DFT results

the first transition state for cleavage of the Ge–O bond in the GeO2 cluster model Ge(OH)3-OGe(OH)3 by HF2⁻ in aqueous solution (6 further explicit waters, etchant at 1 mol/L, associative path; at this point: Ge-F forms) was studied in ωB97M-V/SMD//B3LYP-D4, where its Wiberg bond order between the central Ge and the leaving O equals 0.75, its IAO atomic charge at the Ge centre equals 1.76 e, its partial charge on the leaving oxygen from intrinsic atomic orbital analysis equals -0.94 e and its Wiberg bond index of the forming Ge–F bond equals 0.12.